LDA gives Ba-substituted polar orthorhombic HfO₂ with Ba on 3.12% of cation sites and 1.56% of the O sites vacant to compensate it (stress-free, one quasi-random Hf31BaO63 cell, uniform polarization reversal with oxygen crossing the cation planes, through Pbcm) (remark: the same calculation in r2SCAN+rVV10 missed its lab check; real films switch at far lower fields) an intrinsic coercive field from max. dE/dP along the path, forward switching of 21.4 MV/cm and an intrinsic coercive field for backward switching, from the steepest slope of the energy path of 19.5 MV/cm. RPBE on rescaled rev-vdW-DF2 geometries gives Mg in place of one Rh atom 4.3 Å below the Rh(111) surface (remark: the same calculation in rev-vdW-DF2 missed its lab check on pure metals) an E_f(Mg_Rh) with respect to solid Mg and Rh of -0.59 eV. rev-vdW-DF2 gives the band of the twist of SiH2 bonded to Cl and Si (one mode per cell) at the reacting site after the step SiH2Cl2(g) → SiH2Cl* + Cl* (at an adatom and the nearest rest atom (bare Si and bare Si)) on clean Si(111)-2×2 with adatoms (1.5 nm² cell) (remark: not checked against measurements; the product may have lower forms) a surface-normal component of the infrared intensity per cell of 0.0 km/mol. r²SCAN-D4//PBE0-D3(BJ) gives the gas-phase reaction ZrCl3(NHEt) → ZrHCl3 + HN=CHMe (remark: not checked against measurements) a reaction enthalpy change, ΔH_rxn (298 K) of 228.2 kJ mol⁻¹. HSE06 ΔSCF on r²SCAN+rVV10 geometries gives an O atom (in C2H6GaO3; bonded to O and C) of the adsorbed product of the step O-GaMe2* + O3 → O-GaMe(CH2-OOOH)* (earlier: GaMe3 binds at O-H and loses Me as CH4) on α-cristobalite SiO₂(101) surface with 4.9 single silanol groups per nm² (coverage 0.61 per nm²) (remark: its lab check passed, but had no case like this; the product may have lower forms) a binding energy E_b of the oxygen 1s level with respect to the vacuum level of the surface without adsorbates (calibrated to one measured line) of 539.27 eV and a binding energy offset of the oxygen 1s photoemission peak from the substrate's own peak of 1.32 eV. PBEsol (partly with r²SCAN force constants) + T-matrix and Boltzmann transport predicts that interstitial B in diamond-cubic Ge (Fd-3m) (charge +1, no free-carrier scattering, 1e20 defects/cm³) (remark: the same calculation in r2SCAN missed its lab check on dopants that give free carriers; from a small supercell, whose images affect the defect strongly; the host's gap nearly or wholly closes in this functional; the force constants are rough) has a lattice contribution to thermal conductivity at 300 K including boundary scattering with L_b = 20 nm of 5.37 W/mK, a lattice contribution to thermal conductivity at 300 K including boundary scattering with L_b = 100 nm of 9.87 W/mK and a lattice contribution to thermal conductivity at 300 K including boundary scattering with L_b = 1000 nm of 18.2 W/mK. HSE06 predicts that a bismuth atom occupying a carbon lattice site in 4H-silicon carbide (on the 2b site with 4 Si neighbours at a mean 1.88 Å) (remark: this method missed its lab check) has a lowest stable charge state q of 0.00 e. HSE06 (relaxed in HSE06) gives an O vacancy capturing one H in amorphous In-Ga-O (In:Ga = 1:1) (Fermi level at the conduction band minimum, against ½O2 and ½H2) (remark: a learned potential made the glass; not checked against measurements; some of its traps are shallow in r2SCAN, and may ionise in a larger cell) a SD of E_form over sites (charge state -1) of 0.47 eV.